crystal & system & method & remark & internuclear distance of the chlorine-molybdenum bond [angstrom] & length of the Cl-Rh bond to the substrate [angstrom] & z coordinate relative to the highest non-hydrogen atom of the slab without adsorbate [angstrom] \\
\hline
clean Rh(111) & Cl atom (bonded to Mo, and to Rh of the surface; one of 2 alike) of intact adsorbed MoCl5, coverage 1.01 per nm² & r2SCAN+rVV10 & includes a rearrangement of the slab & 2.40 & 2.36 & 2.5 \\